DFT results

At the GGA-PBE level, VReS2Te2 in P-6m2 (on the lattice of MoReS2Te2) shows a calculated E_gap of 0.0 eV. At the SCAN level, h-BN in P63/mmc shows a calculated E_gap of 4.0 eV. Experimentally, it has a band gap of 6.0 eV (hexagonal (α-BN), approximate). At the GGA-PBE level, AuGaGeTe₄ in C2, no. 5 shows a calculated E_gap of 0.3 eV. According to HSE06@PBE, GeSi3O8 in Cmmm has a calculated E_gap of 5.6 eV.